compound, space group, method, excess enthalpy over a mechanical mixture of Cmcm HfB and Cmcm ZrB [meV atom⁻¹]
B4 Hf3 Zr1, Cm, RPA@r2SCAN, -0.680